{"compound": "RbPb2NpCl8", "space_group": "P2/m", "method": "r2SCAN+U", "magnetization M [μ_B/atom]": 0.33}
{"compound": "Y3Au2In9", "space_group": "#71", "method": "r2SCAN meta-GGA", "reflectance at 450 nm [%]": 63, "reflectance at 550 nm [%]": 61, "reflectance at 633 nm [%]": 63, "reflectance at 650 nm [%]": 63}